Formula	System	Theory	IP [eV]
InP (indium phosphide)	(110) film, about 8 Å thick	HSE06@PBE	5.61